First-principles data

When tetragonal Ca$_3$Cu$_2$O$_4$Cl$_2$ (I4/mmm) (-1.2% uniaxial deformation along [001]) is calculated with r²SCAN, the electronic density of states near the Fermi level (within about 0.4 eV) is 0.138 states/eV per atom, the strain-induced change in total energy is 0.286 meV atom⁻¹ and the tension-positive uniaxial stress is -0.585 GPa. We ran TPSS on monoclinic Sn$_5$Ge (Cm) ((010) plane strained biaxially by +2.4%) and found that its electronic density of states near the Fermi level (within about 0.4 eV) is 0.117 states/eV per atom. When tetragonal TaWO$_4$ (P-42$_1$m) (+3% uniaxial deformation along [100]) is calculated with GGA-PBE, the electronic density of states near the Fermi level (within about 0.4 eV) is 0.375 states/eV per atom. When orthorhombic La$_3$TiSc$_2$O$_9$ (Cmmm) (lattice fixed to that of La$_3$TiAl$_2$O$_9$) is calculated with GGA-PBEsol, the electronic density of states near the Fermi level (within about 0.4 eV) is 0.304 states/eV per atom.